DFT results

HSE06 predicts that the (10-1) surface of AgMn(PO4)2 [C2/m] (ending in O over O and 2 O, from the bulk band edges) has an EA of 7.25 eV. r²SCAN+rVV10 gives the (101) surface plane of Ba-Zn compound Ba2Zn [I4/mmm, tetragonal] (half a layer of Zn termination above Ba) a scalar surface stress ½ Tr f (positive if tensile) of 0.2 N/m. PBE0 predicts that Ge on Zr's site next to Mg on Zr's site in monoclinic ZrO2 [P21/c] (remark: the host may rearrange around Ge_Zr–Mg_Zr(0)) has a complex binding energy ((Ge(Zr)-Mg(Zr))^{×} from Ge(Zr)^{×} + Mg(Zr)^{×}, energy cost of separating the pair) of 0.72 eV. r²SCAN with HSE06 band edges gives S(Hg) in AgBHg2S4 [Pmn21, orthorhombic] (remark: further charges may be stable) a number of unpaired electrons per defect of charge +2 of 0.00, a number of unpaired electrons per defect of charge +1 of 1 and a number of unpaired electrons per defect of charge 0 of 0.00.